First-principles data

Within DFT (PBEsol), PdNi3 (Cmmm) is found to have an average DOS within approximately ±0.2 eV of the Fermi level of 1.631 states/eV per atom, a mean carrier speed at the Fermi energy of 2.426 10⁵ m/s, a spin polarization near the Fermi level of -78.96 %, a maximum site-projected spin moment of 0.734 μ_B, a polarization-averaged intraband plasma energy of 6.796 eV and a ρ × λ (directional average) of 4.473 10⁻¹⁶ Ω m².
Within DFT-LDA, TaTiS2Se2 (C2/m) (-0.75% biaxial strain in the (100) plane) is found to have an average DOS within approximately ±0.2 eV of the Fermi level of 0.421 states/eV per atom.
Within optB88-vdW, RuPt (P-6m2) (under biaxial strain of +3% in the (11-20) plane, other dimensions fixed) is found to have an average DOS within approximately ±0.2 eV of the Fermi level of 1.649 states/eV per atom, a mean carrier speed at the Fermi energy of 3.182 10⁵ m/s, an elastic strain energy of 47.78 meV/atom and a mean in-plane stress (negative in compression) of 15.61 GPa.
Co3NiSi4 (R3) (at a pressure of 6 GPa) was studied in RPBE, where its average DOS within approximately ±0.2 eV of the Fermi level equals 0.383 states/eV per atom.
Within DFT (PBE), Ti3AlN4 (C2/m) is found to have an average DOS within approximately ±0.2 eV of the Fermi level of 0.401 states/eV per atom.
MnFePd3Ni3 (P-4m2) was studied in TPSS, where its average DOS within approximately ±0.2 eV of the Fermi level equals 0.652 states/eV per atom, its spin polarization near the Fermi level equals -45.16 % and its maximum site-projected spin moment equals 3.601 μ_B.
Within r2SCAN+SOC, SrGaAl2Si (P-3m1) (-2% uniaxial strain along [1-100]) is found to have an average DOS within approximately ±0.2 eV of the Fermi level of 0.269 states/eV per atom.
ordered Mg0.25Zn0.75S (Pm-3m) (at a pressure of 10 GPa) was studied in PBE+D3(BJ) (remark: doubtful), where its average DOS within approximately ±0.2 eV of the Fermi level equals 0.072 states/eV per atom.
GePb2C2 (R3m) was studied in DFT (PBE), where its average DOS within approximately ±0.2 eV of the Fermi level equals 0.367 states/eV per atom.
Si5Ge3Sn2 (R3m) (+1.5% biaxial strain in the (0001) plane, other dimensions held) was studied in DFT (PBE), where its average DOS within approximately ±0.2 eV of the Fermi level equals 0.055 states/eV per atom, its elastic strain energy equals 4.813 meV/atom and its mean in-plane stress (negative in compression) equals 2.182 GPa.
Within WC, Cr3Si-type Nb3Pt is found to have an average DOS within approximately ±0.2 eV of the Fermi level of 1.228 states/eV per atom.
Within SCAN, HfFeGe (P-62m) (-3% biaxial strain in the (10-10) plane) is found to have an average DOS within approximately ±0.2 eV of the Fermi level of 0.558 states/eV per atom.
Within DFT (PBEsol), MnCoNi6 (P4/mmm) is found to have an average DOS within approximately ±0.2 eV of the Fermi level of 1.180 states/eV per atom, a spin polarization near the Fermi level of -60.88 %, a G_VRH of 105.8 GPa, an E_VRH of 272.4 GPa, an elastic modulus C11 of 300.3 GPa and an elastic modulus C12 of 171.0 GPa.
Within DFT (PBE), hcp Fe (P6_3/mmc) is found to have an average DOS within approximately ±0.2 eV of the Fermi level of 1.139 states/eV per atom and a mean carrier speed at the Fermi energy of 3.916 10⁵ m/s.
Within DFT (PBE), ordered Ta0.5Nb0.5As0.5P0.5 (Pmm2) (remark: doubtful) is found to have an average DOS within approximately ±0.2 eV of the Fermi level of 0.105 states/eV per atom.
Within DFT (r2SCAN), ZrTi2VSi4 (Pmmm) is found to have an average DOS within approximately ±0.2 eV of the Fermi level of 0.521 states/eV per atom.
Ge2SbGaTe5 (P3m1) (at a pressure of 3 GPa) was studied in DFT-LDA, where its average DOS within approximately ±0.2 eV of the Fermi level equals 0.256 states/eV per atom.
CoPtNi2Si4 (Pm) (+2% [001] uniaxial strain) was studied in vdW-DF-cx, where its average DOS within approximately ±0.2 eV of the Fermi level equals 0.283 states/eV per atom.
Within PBE+D3(BJ)-ATM, Pt2SnTe6 (P-3m1) is found to have an average DOS within approximately ±0.2 eV of the Fermi level of 0.482 states/eV per atom.
Within WC, CaNbO3 (Pm-3m) (same cell size and shape as CaTiO3) is found to have an average DOS within approximately ±0.2 eV of the Fermi level of 0.202 states/eV per atom.
Within PW91, ordered Cs0.5Rb0.5 (P4/mmm) ((100) plane strained biaxially by +2%) is found to have an average DOS within approximately ±0.2 eV of the Fermi level of 0.992 states/eV per atom, a mean carrier speed at the Fermi energy of 4.600 10⁵ m/s, an elastic strain energy of 1.169 meV/atom and a mean in-plane stress (negative in compression) of 0.102 GPa.
ReMoO6 (P4/mmm) (-1% biaxial strain in the (001) plane) was studied in DFT (r2SCAN), where its average DOS within approximately ±0.2 eV of the Fermi level equals 0.153 states/eV per atom, its elastic strain energy equals 5.462 meV/atom and its mean in-plane stress (negative in compression) equals -6.946 GPa.
Si2CGe (Pmm2) was studied in DFT (r2SCAN), where its average DOS within approximately ±0.2 eV of the Fermi level equals 0.065 states/eV per atom.
Within DFT (PBE), ScAl2P3 (P-6m2) is found to have an average DOS within approximately ±0.2 eV of the Fermi level of 0.186 states/eV per atom.
TiMoCN (R3m) was studied in AM05, where its average DOS within approximately ±0.2 eV of the Fermi level equals 0.398 states/eV per atom and its mean carrier speed at the Fermi energy equals 5.175 10⁵ m/s.
WRu (P4/mmm) was studied in DFT-LDA, where its average DOS within approximately ±0.2 eV of the Fermi level equals 1.005 states/eV per atom and its mean carrier speed at the Fermi energy equals 5.937 10⁵ m/s.
Within DFT (r2SCAN), Ni3Cu3Sn2 (P-6m2) is found to have an average DOS within approximately ±0.2 eV of the Fermi level of 0.495 states/eV per atom.
In2Al2N3P (Pmm2) ((001) plane strained biaxially by +2.25%) was studied in DFT (PBEsol), where its average DOS within approximately ±0.2 eV of the Fermi level equals 0.071 states/eV per atom, its elastic strain energy equals 6.197 meV/atom and its mean in-plane stress (negative in compression) equals 2.949 GPa.
A nanosheet of TiVS4 was studied in DFT (PBE), where its average DOS within approximately ±0.2 eV of the Fermi level equals 0.548 states/eV per atom, its spin polarization near the Fermi level equals 9.61 % and its maximum site-projected spin moment equals 0.168 μ_B.
Fe2PtPd (P4/mmm) was studied in DFT (PBE), where its average DOS within approximately ±0.2 eV of the Fermi level equals 0.659 states/eV per atom, its mean carrier speed at the Fermi energy equals 4.665 10⁵ m/s, its spin polarization near the Fermi level equals -51.88 % and its maximum site-projected spin moment equals 2.948 μ_B.
Within DFT (PBEsol), Ti4CN3 (Cmmm) is found to have an average DOS within approximately ±0.2 eV of the Fermi level of 0.355 states/eV per atom.
Within DFT (PBE), TaW2 (Fmmm) (+1.5% [010] uniaxial strain) is found to have an average DOS within approximately ±0.2 eV of the Fermi level of 0.459 states/eV per atom, a mean carrier speed at the Fermi energy of 7.480 10⁵ m/s, an elastic strain energy of 2.830 meV/atom and a longitudinal stress in uniaxial tension (+) or compression (−) of 3.778 GPa.